Task: estimate the DFT (PBEsol) result for Ba2LaSbO6 in C2/m (on the lattice of Ba2LaBiO6).
Answer: calculated VBM–CBM gap 3.62 eV

Q: What does vdW-DF-cx give for PdAl in P2_13, cubic?
A: The calculated VBM–CBM gap is 0.00 eV.

Q: What does HSE12 give for Sn5GeSi3C in Cm, monoclinic?
A: The calculated VBM–CBM gap is 0.00 eV.

Task: estimate the DFT (PBEsol) result for Lu2RuNi3 in R-3m, rhombohedral.
Answer: calculated VBM–CBM gap 0.00 eV

Q: What does hybrid DFT (HSE06) give for Ni2MnCu in C2/c (remark: not the ground state)?
A: The calculated VBM–CBM gap is 0.00 eV.

Q: What does M11 give for Al2STe2 in Imm2, orthorhombic (at the lattice parameters of Ga2STe2)?
A: The calculated VBM–CBM gap is 7.71 eV.

Task: estimate the hybrid DFT (HSE06) result for Co2NiSi3P6 in C2, monoclinic (-2.4% (010) biaxial strain) (remark: doubtful).
Answer: calculated VBM–CBM gap 0.21 eV

Task: estimate the hybrid DFT (HSE06) result for Y4SnN2S in P-6m2, hexagonal.
Answer: calculated VBM–CBM gap 0.00 eV